crystal  functional  remark  index of refraction at 1550 nm
glassy Ge31Si26Te21Se22 (at.%)  r2SCAN with HSE06's shift  a learned potential made the glass  3.586
glassy P9Te65Se26 (at.%)  r2SCAN with HSE06's shift  a learned potential made the glass  4.424
glassy Ge24Se76 (at.%)  r2SCAN with HSE06's shift  a learned potential made the glass  2.428
glassy Ge5Sb26Te69 (at.%)  r2SCAN with HSE06's shift  a learned potential made the glass  4.916
glassy In11Ge33Te56 (at.%)  r2SCAN with HSE06's shift  a learned potential made the glass  4.543
glassy Ge17Sb34Se49 (at.%)  r2SCAN with HSE06's shift  a learned potential made the glass  3.818
glassy Ge49Te17Se29S5 (at.%)  r2SCAN with HSE06's shift  a learned potential made the glass  4.082
amorphous Ge31Te36Se33  r2SCAN with HSE06's shift  a learned potential made the glass  3.519
glassy Si16Se84 (at.%)  r2SCAN with HSE06's shift  a learned potential made the glass  2.346
amorphous As17Ge10Te73  r2SCAN with HSE06's shift  a learned potential made the glass  4.494
amorphous Si11Sb7Te55Se27  r2SCAN with HSE06's shift  a learned potential made the glass  3.948
glassy Ge19Si44Te37 (at.%)  r2SCAN with HSE06's shift  a learned potential made the glass  3.874
glassy Ge36Se64 (at.%)  r2SCAN with HSE06's shift  a learned potential made the glass  2.561
glassy Sn7Ge25Se41S27 (at.%)  r2SCAN with HSE06's shift  a learned potential made the glass  2.398
glassy In17As35Se48 (at.%)  r2SCAN with HSE06's shift  a learned potential made the glass  3.078
glassy Ge25Sb40Te35 (at.%)  r2SCAN with HSE06's shift  a learned potential made the glass  5.527